Within r2SCAN, a Si vacancy near the interface of HfO2/SiO2 on Si0.75Ge0.25(001) strained to Si (7.3 Å into the Si0.75Ge0.25 from interface 1, the upper (001) face of Si0.75Ge0.25 against SiO2, at a site bonded to 2 Ge + 2 Si) (remark: one site in one model; a metastable level in HSE06; not converged with the cell's size; the same calculation in HSE06 missed its lab check) is found to have an energy of the 0/-1 transition level relative to the valence-band edge of Si₀.₇₅Ge₀.₂₅ of 0.18 eV and an energy of the -1/-2 transition level relative to the valence-band edge of Si₀.₇₅Ge₀.₂₅ of 0.52 eV.

Within RPBE ΔSCF on r2SCAN+rVV10 geometries, a Co atom (in C4CoO4; bonded to 4 C, and to Si of the surface; Co-C 1.76 to 1.83 Å, Co-surface Si 2.46 Å) of reacted Co2(CO)8 (split into 2 × C4CoO4 (on Co and Si)) on pristine CoSi₂(111) terminated by a complete Si–Co–Si triple layer (at a coverage of 0.91/nm²) (remark: its lab check passed, but had no case like this; other products may be lower; less sure for a transition metal in a compound) is found to have a Co 2p3/2 chemical shift referenced to the substrate's own Co 2p3/2 line of 1.63 eV.

Within PBEsol ΔSCF on r2SCAN+rVV10 geometries, a C atom (bonded to 3 H and C; one of 3 alike) of intact adsorbed NEt3 on amorphous HfO₂ with a surface OH density of 6.7 nm⁻² (at a coverage of 0.84/nm²) (remark: not checked against measurements; one small patch, and a learned potential made the glass) is found to have a core-level C 1s binding-energy shift (relative to C bonded to 3 H and C in gaseous NEt3) of -0.82 eV.

The reaction [C2H2N3]* + Ru(EtCp)2 → EtCp* + [C2H2N3]Ru(EtCp) (Ru(EtCp)2 = bis(ethylcyclopentadienyl)ruthenium) at a full inhibitor layer of 1,2,4-triazole (bound by triazole + OH* → C2H2N3* + H2O; 3.4 per nm²), less one molecule per cell, on OH-terminated amorphous SiO₂ (4.1 OH nm⁻²) (10 Pa gas pressure, 1.45 nm² cell) was studied in transition-state theory on optB88-vdW//r2SCAN+rVV10 (remark: not checked against measurements; a higher saddle may lie on the way; from a constrained structure, not a true saddle; one patch of a glass that a learned potential made; the slab has a lower form; with estimated vibrations), where its log10 of the rate constant from the adsorbed state in s⁻¹ at 250 °C equals -23.4.

The etch step (*Si)2SiF2 → the surface without it + SiF2(g) (SiF2 leaving; once the site has reacted with 1 F2) on Si0.5Ge0.5(100)-(2×1), with one F on each dimer atom (at the Si that starts bonded to F at 1.59, F at 1.59, Si at 2.34 and Si at 2.34 Å, whose 2.34 Å bond breaks, 1.22 nm² cell) was studied in HSE06-D3(BJ)//r2SCAN+rVV10 (remark: r2SCAN+rVV10 missed its lab check on desorption; one random arrangement of the alloy), where its reaction energy to separated products equals 3.34 eV.

Within rev-vdW-DF2, the band of the antisymmetric Si-H stretch of SiH3 bonded to N (one mode per cell) at the reacting site after the step N-H* + SiH3(NiPr2) → N-SiH3* + HNiPr2 on β-Si₃N₄(0001) with surface densities of 6.0 nm⁻² for NH₂ and 6.0 nm⁻² for NH (1.5 nm² supercell) (remark: not checked against measurements; the product may have lower forms) is found to have an out-of-plane IR intensity per cell of 1.3 km/mol.

monoclinic (P21/c) Hf0.5Zr0.5O2 with Sr on 3.12% of the cation sites and compensating vacancies on 1.56% of the O sites (clamped to the polar phase's (001) plane at -1% biaxial strain, in its own lowest orientation, one quasi-random Zr16Hf15SrO63 cell) was studied in r2SCAN+rVV10, where its O effective coordination number equals 3.4 and its average bond distance of O to its bonded neighbors equals 2.124 Å.

Within r2SCAN, a Zn atom (bonded to 4 O at 1.93 to 1.99 Å) in InGaZnO₄ (amorphous, low density, 5.24 g/cm³) (quenched structure 1, no defects) (remark: such values missed their lab check; a learned potential made the glass) is found to have a ⁶⁷Zn NQCC (C_Q) of 11.3 MHz and a quadrupolar asymmetry of 0.79.

Within r2SCAN, an In atom (bonded to 5 O; 2.88 Å from the defect) at interstitial H (charge +1; as a hydroxyl; nearest metals Zn at 2.6 Å, In at 2.7 Å, In at 2.7 Å, In at 2.9 Å and Zn at 2.9 Å) in amorphous indium gallium zinc oxide with an atomic ratio of In:Ga:Zn = 5:1:6 (remark: not checked against measurements; a learned potential made the glass; without the cell's charged background, about 0.2 eV higher per unit of positive charge; with the core hole its sign may differ) is found to have an In 1s binding energy shift in the initial-state approximation, relative to the In mean in the pristine film of -0.18 eV and an initial-state contribution to the In 1s binding energy shift, referenced to the same atom with no defect present of 0.09 eV.

Al-doped polar orthorhombic Hf₀.₅Zr₀.₅O₂ (Pca2₁) with Al on 6.25% of cation sites and charge-compensating vacancies on 1.56% of O sites ((111)-oriented film at 0% biaxial strain, single Hf₁₅Zr₁₅Al₂O₆₃ special quasirandom structure) was studied in r2SCAN+rVV10, where its O effective coordination number equals 3.3 and its average bond distance of O to its bonded neighbors equals 2.113 Å.

a free-standing (111) film of 5 cation layers cut from polar orthorhombic (Pca21) ZrO2 (polar axis c, with 4 H2O taken up on each face per 46 Å² cell) was studied in PBEsol on r2SCAN+rVV10 geometries (remark: not checked against measurements), where its energy of the parent bulk crystal relative to the bulk monoclinic (P21/c) phase equals 52.3 meV per cation.

CH₃CH* dissociation into CH₃* and CH* on the Al/Sc-terminated Al₃Sc(111) surface was studied in optB88-vdW//rev-vdW-DF2 (remark: the same calculation in rev-vdW-DF2 missed its lab check), where its activation energy from the adsorbed reactant equals 1.76 eV.

A Ga atom (bonded to 5 O; 3.37 Å from the defect) at an O vacancy holding two H (charge +2; as one H on metal and a hydroxyl; the missing O was bonded to 2 Ga and 2 Zn; nearest metals Ga at 1.8 Å, Zn at 2.2 Å, Ga at 2.3 Å, Zn at 2.5 Å and Ga at 3.2 Å) in Ga-Zn-O in the amorphous phase (Ga:Zn at. ratio 5:1) was studied in LAK on r2SCAN geometries (remark: such values missed their lab check; a learned potential made the glass), where its gallium-71 quadrupolar coupling C_Q equals -17.7 MHz.

Within DD-RSH-CAM, tantalum at an interstitial site (Taᵢ) in rhombohedral yttrium oxyfluoride (R-3m) is found to have a dNN(Ta–O) at q = +5 of 1.96 Å, a dNN(Ta–O) at q = +3 of 2.18 Å, a dNN(Ta–O) at q = +2 of 2.23 Å and a dNN(Ta–O) at q = +1 of 2.26 Å.

Within r2SCAN on HSE06 geometries, a vacancy of O in hexagonal La2O3 (P-3m1) (charge +1, spin 1/2, on the O site with 6 La at a mean 2.73 Å, about D3d symmetry, nucleus: O with 6 La at 2.69 to 2.76 Å, 5.11 Å from the atom with the most spin, mean of 2 alike) (remark: in a test radical the isotropic part was over 25% off the all-electron value) is found to have an isotropic ¹⁷O hyperfine constant A_iso of -0.49 MHz and an anisotropic ¹⁷O hyperfine coupling constant b (A∥ = a + 2b) of -0.06 MHz.

BHN(C(CH₃)(NCH₃))(CH₃)* → Me-amd* + BH* on the Ir(111) surface (Me-amd: N,N'-dimethylacetamidinate) was studied in harmonic transition-state theory on RPBE//rev-vdW-DF2, where its log10(k1/s⁻¹), forward step, T = 200 °C equals 11.1, its log10(k1/s⁻¹), forward step, T = 300 °C equals 11.7, its log10(k1/s⁻¹), forward step, T = 400 °C equals 12.2 and its log10 of the reverse rate coefficient in s⁻¹ per surface site at 300 °C, for unit coverages of the reacting species equals 7.5.

A niobium–nitrogen defect pair (NbMo–NS) in molybdenite (molybdenum disulfide) (P6₃/mmc) (2H polytype, at the measured lattice, charge 0, Cs symmetry, local vibrational mode: the 2nd highest of 4) was studied in HSE06, where its harmonic wavenumber ν̃ equals 592 cm-1.

Within CCSD(T)//ωB97X-D3(BJ), the gas-phase dissociative ionization e⁻ + PhNHMe → C6H6N⁺ (SMILES [NH]c1ccccc1) + CH3 + 2 e⁻ (parent molecule: N-methylaniline) is found to have a reaction threshold energy from thermochemistry at 0 K of 11.03 eV.

Within HSE06, Gd on Y's site in cubic Y2O3 (Ia-3) (on the 24d site with 6 O neighbours at a mean 2.28 Å, with the pure elements as reservoirs) (remark: a hybrid suits this metal reservoir poorly; the guest's 4f shell is frozen; not checked against measurements) is found to have a ΔHf (EF = E_VBM + Eg/2) of 0.37 eV, an energetically most favorable charge state, Fermi level halfway between VBM and CBM of 0.00 e and a ΔEf(q = 0) with the Fermi energy at the VBM of 0.37 eV.

Within r2SCAN+rVV10//rev-vdW-DF2, the reaction Mo(NH3)F3* → Mo(NH2)(HF)F2* on Mo/N-terminated β-Mo2N(001) (remark: the same calculation in rev-vdW-DF2 missed its lab check) is found to have an activation energy from the adsorbed reactant of 1.17 eV.

Within HSE06 on r2SCAN geometries, an In atom (bonded to 6 O at 2.09 to 2.29 Å) in amorphous indium gallium zinc oxide with an atomic ratio of In:Ga:Zn = 1:4:1 (quenched structure 2, no defects) (remark: such values missed their lab check, which had only other elements; a learned potential made the glass) is found to have a ¹¹⁵In quadrupolar coupling constant C_Q of -191 MHz.

Within ωB97M-V//ωB97X-D3(BJ), gaseous Ge(OH)(Me-amd) (name: (N,N'-dimethylacetamidinato)(hydroxo)germanium) is found to have a cation relaxation energy (E_relaxed − E_neutral geometry) of -0.57 eV.

scission of CH₃* into CH₂* and H* on the (011) face of PtSi terminated by Si (axes b < a < c) was studied in r2SCAN+rVV10//rev-vdW-DF2 (remark: the same calculation in rev-vdW-DF2 missed its lab check), where its activation energy from the adsorbed reactant equals 2.00 eV.

Within ωB97M-V/SMD//B3LYP-D4 with no outer waters, the aqueous conversion of [Sn(C2H3O2)(OH)3(H2O)2] (distorted octahedral, singlet, ligand bound by 1 carboxyl O) to [Sn(C2H3O2)(OH)3(H2O)] (octahedral, singlet, ligand bound by 2 carboxyl O) (balanced by liquid water; ligand, in any protonation state: acetate) (remark: not checked against measurements) is found to have a standard free energy change ΔG° at 25 °C of -12.5 kJ/mol.

Mo(CO)6 adsorbed on a full inhibitor layer of trichloro(propyl)silane (bound by Si(nPr)Cl3 + H* → SiC3H7Cl2* + HCl; 2.7 per nm²) on OH-terminated amorphous Al₂O₃ (7.2 OH nm⁻²) (1.11 nm² surface unit cell) was studied in transition-state theory on r2SCAN+rVV10 (remark: not checked against measurements; one patch of a glass that a learned potential made; the slab has a lower form; with estimated vibrations), where its Arrhenius Ea for molecular desorption at 250 °C equals 0.60 eV, its log10 of the pre-exponential for desorption of the adsorbed molecule without reaction, in s⁻¹, at 250 °C equals 16.4, its log10 of the molecular desorption rate constant in s⁻¹ at 150 °C equals 9.2, its log10 of the molecular desorption rate constant in s⁻¹ at 250 °C equals 10.6 and its log10 of the molecular desorption rate constant in s⁻¹ at 350 °C equals 11.5.

Within PBEsol, Al-site Ti at the [1-10] symmetric tilt Σ3 (112) grain boundary in CsCl-type RuAl (1 solute atom per 0.87 nm²) (remark: not checked against measurements) is found to have an effect of solute on work of separation, per solute atom, Rice-Wang (positive = cohesion-enhancing, negative = embrittling), without solute rearrangement to other surface sites of 0.39 eV.

Within r2SCAN, a free-standing 1.47 nm diameter [100] nanowire of IrAl (Pm-3m) (38 atoms per repeat, as Al19Ir19) (remark: not checked against measurements) is found to have a formation energy per atom relative to the parent bulk crystal at 0 K of 0.588 eV per atom and a surface excess energy based on nominal area at 0 K of 2.59 J m⁻².

tungsten aluminum boride MAB phase ((101)-oriented single crystal, current direction [10-1], completely diffuse boundary scattering at the surfaces) was studied in r2SCAN + a Boltzmann size-effect model (remark: not checked against measurements; its bulk resistivity comes from a calculation that missed its lab check), where its film resistivity ρ at t = 5 nm, T = 295 K equals 32.5 uOhm cm, its film resistivity ρ at t = 10 nm, T = 295 K equals 24.8 uOhm cm and its film resistivity ρ at t = 20 nm, T = 295 K equals 20.4 uOhm cm.

Within r2SCAN, cleavage through a sheet of interstitial H in the (111) plane of copper (Cu) (Fm-3m) (18.09 H nm⁻² = 1 H per 2D primitive cell, cell charge q = 0, layer spacing d = 2.06 Å at the cut, H-bearing surface relaxed after cleavage) is found to have a workfunction (of the face with H) of 4.87 eV.

An In atom (bonded to 5 O at 2.07 to 2.19 Å) in amorphous indium gallium zinc oxide with an atomic ratio of In:Ga:Zn = 1:3:2 (quenched structure 1, no defects) was studied in r2SCAN (remark: such values missed their lab check, which had only other elements; a learned potential made the glass; the sign means little, as η is near 1), where its ¹¹⁵In quadrupolar coupling constant C_Q equals 218 MHz and its quadrupolar asymmetry equals 0.99.

Within LAK on r2SCAN geometries, an O atom (neighbours Ga at 1.89 Å (which has 5 O), Ga at 1.89 Å (4 O), Ga at 2.00 Å (4 O); 3.71 Å from the defect) at an O vacancy holding two H (charge 0; as two H on metals; the missing O was bonded to 2 Ga and 1 Zn; nearest metals Ga at 1.8 Å, Zn at 1.9 Å, Ga at 2.2 Å, Zn at 3.2 Å and Ga at 3.2 Å) in amorphous Ga-Zn oxide (Ga:Zn = 1:1) (remark: such values missed their lab check; a learned potential made the glass) is found to have a ¹⁷O quadrupole coupling constant (C_Q) of 4.78 MHz and a quadrupolar asymmetry of 0.32.

Within r2SCAN on r2SCAN+rVV10 geometries, one N2 molecule in amorphous SiCN:H with a hydrogen content of 39 at.% (simulation cell Si₃₆N₂₂C₂₈H₅₄) (at the bottleneck of a single glass model, ring made of 13 Si, 10 C and 3 N, centered 1.78 Å from the nearest atom of the undeformed glass, closest gas–glass pair N–H at 2.28 Å) (remark: not checked against measurements; the glass is a bond-switching model) is found to have an overall permeation barrier along the optimal minimum-energy path (MEP) through the glass, referenced to the isolated gas species of 0.70 eV and a migration energy Em (deepest site to the peak of the lowest-barrier path across the glass) of 0.74 eV.